DFT results

We ran DFT-PBEsol on ScInN₂ (R-3m, no. 166) (-2.4% biaxial strain in the (0001) plane) and found that its unit-cell edge length a is 3.168 angstrom, its length of lattice vector c is 15.75 angstrom, its density is 6.831 g/cc, its mean nearest-neighbour (NN) spacing is 2.233 angstrom, its distance from indium to the closest atom in its first coordination shell is 2.291 angstrom and its maximum first-shell bond length around indium is 2.291 angstrom.